PBE0-D3(BJ) predicts that gaseous [Ta(NH2)5]2 has a d_min(Ta-N), central atom to ligand of 1.996 Å, a max. Ta-N bond length (central atom to ligand) of 2.291 Å, an intrinsic atomic orbital charge on the central Ta of 1.66 e, a q_Bader(Ta), central atom of 2.86 e and a through-space distance between the two central atoms of 3.564 Å.

ωB97X-D3(BJ) gives gaseous Ta(NtBu)(NEt2)⁺ (doublet, rearranged, cation of: (tert-butylimido)(diethylamido)tantalum) a minimum internuclear distance r_min(Ta–N) of 1.730 Å.